Calculated properties

According to B3LYP-D4/C-PCM, the third transition state in the aqueous cleavage of the Si-O bond of SiH2(OH)-OSiH3 (a cluster model of hydrogen silsesquioxane) by HF (3 further explicit waters, etchant at 1 mol/L, associative path; at this point: Si-O breaks) has a Si-O distance (bond to the leaving group) of 2.590 Å and a magnitude of the imaginary frequency of 104 cm-1.
At the transition-state theory with Eckart tunneling on ωB97M-V//ωB97X-D3(BJ) level, the gas-phase activation of NH3 by Ir(acac)(CO) to give the oxidative-addition product IrH(acac)(NH2)(CO) (acac: acetylacetonate) (remark: this method missed its lab check on rates; in ωB97M-V at 300 °C it's limited by collisions, so only an upper bound; overstated, as the saddle lies below the reactants; may be far slower at low pressure; the pair may be trapped as a complex) shows a log10 of the reaction probability per collision (100 °C, high-pressure limit) of 0.0, a log10 of the reaction probability per collision (200 °C, high-pressure limit) of 0.0, a log10 of the reaction probability per collision (300 °C, high-pressure limit) of 0.0 and a log10 of the reaction probability per collision (400 °C, high-pressure limit) of -0.2.
According to ωB97M-V/SMD//B3LYP-D4 with 12 explicit outer waters, the aqueous equilibrium [TaO(OH)4(H2O)]⁻ + C2H4O2 ⇌ [Ta(C2H3O2)(OH)5]⁻ + H2O (ligand, in any protonation state: acetate) (remark: not checked against measurements, and ωB97M-V/SMD's mean absolute error on binding constants is 1.8 log units) has a log10 of the equilibrium constant at 25 °C of 5.4 and a standard Gibbs energy of reaction at 25 °C of -30.8 kJ/mol.
According to r²SCAN, molecular N2 at an interstitial site in a-In-Zn-O (In:Zn atomic ratio 5:1) (charge 0, as an N2 molecule, with N bonded to no metal, and N bonded to In at 2.56 Å) (remark: a learned potential made the glass) has a N-N bond length of 1.096 Å, a highest harmonic wavenumber of the defect's atoms, with the host held of 2354 cm-1 and a mean Bader charge of that N of -0.07 e.
At the ωB97X-D3(BJ) level, the transition state of the gas-phase abstraction AlF3 + SiH3 → AlF2 + SiH3F (doublet path) shows a magnitude of the imaginary frequency of 146 cm-1, a Al-Si distance (additional bond between the two reactants) of 2.64 Å, a Al-Si Mayer bond order (additional bond between the two reactants) of 0.55, a total Hirshfeld charge on the first reactant's atoms of -0.14 e and a net spin population on the first reactant's atoms of 0.56.
At the one-shot HSE06 on r2SCAN+rVV10 orbitals and geometries level, a free-standing α-Ga2O3(0001) slab (corundum, R-3c) with 5 cation layers (indexed on a 5.0 × 5.0 × 13.4 Å cell, bare) (remark: not checked against measurements; the k-mesh can miss a band edge) shows an ionisation energy (mean of both faces) of 7.92 eV, an electron affinity (mean of both faces) of 3.28 eV and a computed band gap (counting any surface states) of 4.64 eV.
According to rev-vdW-DF2, the H2 adsorption complex on clean Ru(0001) (coverage 0.99 per nm², intact) (remark: the same calculation in r2SCAN+rVV10 missed its lab check; partly dissociated, with a bond stretched by over 18%; at best metastable, as a reacted form is lower in r2SCAN+rVV10) has an adsorption energy (negative if bound) of -0.52 eV.
At the PBEsol ΔSCF on r2SCAN+rVV10 geometries level, an O atom (in ClOS; bonded to S, and to Si of the surface) of reacted SOCl2 (split into ClOS (on Si) and Cl (on Ge)) on H-terminated Si0.5Ge0.5(100)-(2×1) (one H per dimer atom) (coverage 0.82 per nm²) (remark: its lab check passed, but had no case like this; one random arrangement of the alloy; other products may be lower) shows a core-level O 1s binding energy (from the vacuum level of the adsorbate-free surface, calibrated to one measured line) of 536.88 eV.